Simulation summary

RuHfPb2O6 [C2/m] by LAK → net magnetic moment μ 0.20 Bohr magnetons per atom
GeSiO4 [P21], +3% biaxial strain in the (001) plane, other dimensions held by PBEsol → theoretical direct gap E_g,dir 4.187 eV